DFT results

The neutral niobium self-interstitial (Nb_i) in hexagonal NbP in P-6m2, hexagonal (36-atom cell, P-rich) was studied in SevenNet-l3i5 (machine-learned potential), where its ΔEf equals 7.42 eV.
A neutral missing arsenic atom (VAs) (8-fold site) in orthorhombic ZrAs2 in Pnma, orthorhombic (24-atom cell, As-rich) was studied in LDA, where its ΔEf equals 1.40 eV.
Within PBE+D3(BJ), a neutral missing antimony atom (VSb) (site 1 of 6) in triclinic Sb6SeTe8 in P1, triclinic (30-atom cell, from the pure elements) (remark: doubtful) is found to have a ΔEf of 1.44 eV.
Within MACE-MPA-0 (machine-learned potential), a neutral missing tantalum atom (VTa) in orthorhombic TiTaAl4 in Amm2, orthorhombic (36-atom cell, from the pure elements) is found to have a ΔEf of 1.31 eV.